First-principles data

RuO4 (C2/c) (at 6 GPa) was studied in r2SCAN+D3(BJ), where its largest O–ligand distance in the first coordination shell equals 1.685 Å and its volume change equals -17.00 %.

A free-standing 2D crystal of SnZnSSe (-2% uniaxial strain in its plane, at right angles to a shortest lattice vector) was studied in HSE, where its computed bandgap energy equals 0.65 eV.

MgCu3O4 (P3m1) was studied in MACE-MPA-0 (machine-learned potential), where its frequency of the lowest Γ-point optical mode (negative values denote imaginary frequencies) equals 28.62 cm^-1.

Within GGA-PBE, ordered Sr$_{0.5}$Ca$_{0.5}$RuO$_{3}$ (Imm2, no. 44) (remark: doubtful) is found to have an atomic volume of 12.2 Å^3/atom.